BEEF-vdW run on Ru3VTe6 (#148) finished: enthalpy of formation = -0.18 eV atom⁻¹
PET-OMat-S (machine-learned potential) run on Au4PtY5 (101) (#123), 13.9 Å thick film finished: surface energy γ = 1.03 J/m2